Simulation summary

cubic CTi2, barium dopant on a titanium site, Ba doping level: 12.5% by AM05 => density of states within about 0.4 eV of the Fermi energy 0.721 states/eV per atom
PbSeTeZn (P3m1), 2D sheet, number of layers: 1 by r2SCAN+rVV10 (remark: doubtful) => VBM depth below vacuum 5.9 eV